{"formula": "hexagonal Hf₅Ga₃", "sg": "P6₃/mcm", "case": "(0001) plane strained biaxially by +1.2%", "xc": "DFT-PBE", "density of states within about 0.4 eV of the Fermi energy [states/eV per atom]": 0.724}
{"formula": "Ti2NbN3", "sg": "Cmmm", "xc": "DFT-r2SCAN", "density of states within about 0.4 eV of the Fermi energy [states/eV per atom]": 0.398}
{"formula": "RuMo5N6", "sg": "P-3m1", "xc": "DFT-r2SCAN", "density of states within about 0.4 eV of the Fermi energy [states/eV per atom]": 0.569}
{"formula": "Ti3AlC2", "sg": "P63/mmc", "xc": "PBEsol+SOC", "density of states within about 0.4 eV of the Fermi energy [states/eV per atom]": 0.323}
{"formula": "hexagonal WMo₂N₃", "sg": "P6̄m2", "xc": "DFT (LDA)", "density of states within about 0.4 eV of the Fermi energy [states/eV per atom]": 0.471}
{"formula": "cubic trimanganese tetraoxide (Mn₃O₄)", "sg": "Fd3̄m", "case": "at 8 GPa", "xc": "rev-vdW-DF2", "remark": "doubtful", "density of states within about 0.4 eV of the Fermi energy [states/eV per atom]": 0.609, "spin polarization near the Fermi level [%]": 62.61}
{"formula": "Co3S4", "sg": "Fd-3m", "case": "+2% biaxial strain in the (001) plane", "xc": "DFT-PBE", "density of states within about 0.4 eV of the Fermi energy [states/eV per atom]": 0.685, "ΔE vs. the undeformed cell [meV/atom]": 6.308, "mean in-plane stress σ∥ (positive = tensile) [GPa]": 3.503}
{"formula": "Fe5Co6Pt2Cu", "sg": "P4mm", "xc": "DFT-r2SCAN", "density of states within about 0.4 eV of the Fermi energy [states/eV per atom]": 0.479, "spin polarization near the Fermi level [%]": -47.37, "largest atomic spin magnetic moment [μ_B]": 3.004}